| compound | symmetry | case | theory | remark | Ga 2p core-level shift (CLS) referenced to the ideal bulk crystal [eV] |
|---|---|---|---|---|---|
| monoclinic IGZO (InGaZnO₄) | P2/m | Sn_Ga defect, Ga and Zn ordered in rows, charge +1, atom: Ga with 5 O at 1.88 to 2.25 Å, 3.2 Å from the defect | HSE06 ΔSCF on r2SCAN geometries | such values missed their lab check, which had only other elements | 0.55 |